| Crystal | Space group | Theory | Average DOS within approximately ±0.2 eV of the Fermi level [states/eV per atom] |
|---|---|---|---|
| TaMoS3Se | P3m1 | r²SCAN | 0.406 |